Computed values

compound; case; functional; remark; total electron-impact ionization cross section at 70 eV [Å²]; total electron-impact ionization cross section at 100 eV [Å²]; total electron-impact ionization cross section at 200 eV [Å²]; total electron-impact ionization cross section at 500 eV [Å²]; total electron-impact ionization cross section at 1000 eV [Å²]
gaseous Fe(O2CH)2; name: bis(formato)iron; binary-encounter-Bethe (BEB) theory on Hartree-Fock orbitals with an ωB97M-V threshold; "not checked against measurements; Hartree-Fock's electronic state may differ from DFT's"; 10.6; 11.2; 10.0; 6.55; 4.16
gaseous TeCl(NH2); name: amidochlorotellurium; binary-encounter-Bethe (BEB) theory on Hartree-Fock orbitals with an ωB97M-V threshold; not checked against measurements; 10.5; 9.94; 7.55; 4.28; 2.56
gaseous AsHEt; name: ethylhydridoarsenic; binary-encounter-Bethe (BEB) theory on Hartree-Fock orbitals with an ωB97M-V threshold; not checked against measurements; 10.0; 9.48; 7.19; 4.08; 2.44
gaseous SbH2(NEtMe); name: (ethylmethylamido)dihydridoantimony; binary-encounter-Bethe (BEB) theory on Hartree-Fock orbitals with an ωB97M-V threshold; not checked against measurements; 15.8; 15.1; 11.7; 6.69; 4.02
gaseous Nb(O)H2; name: dihydridooxoniobium; binary-encounter-Bethe (BEB) theory on Hartree-Fock orbitals with an ωB97M-V threshold; "not checked against measurements; Hartree-Fock's electronic state may differ from DFT's"; 6.97; 6.80; 5.48; 3.28; 2.00
gaseous IrH2; name: iridium dihydride; binary-encounter-Bethe (BEB) theory on Hartree-Fock orbitals with an ωB97M-V threshold; "not checked against measurements; Hartree-Fock's electronic state may differ from DFT's"; 7.87; 7.55; 5.96; 3.51; 2.13
gaseous SiH3(SH); name: (sulfanyl)silane; binary-encounter-Bethe (BEB) theory on Hartree-Fock orbitals with an ωB97M-V threshold; not checked against measurements; 8.25; 7.69; 5.70; 3.17; 1.88
gaseous WF2(OH); name: difluoro(hydroxo)tungsten; binary-encounter-Bethe (BEB) theory on Hartree-Fock orbitals with an ωB97M-V threshold; "not checked against measurements; Hartree-Fock's electronic state may differ from DFT's; a ground state's spin is unsure"; 7.94; 8.22; 7.23; 4.63; 2.91